DFT results

When ScSi2 (scandium disilicide) [Cmcm] is calculated with PET-OMAD-S (machine-learned potential), the lowest optical phonon at the zone centre (negative if imaginary) is 159.1 cm⁻¹.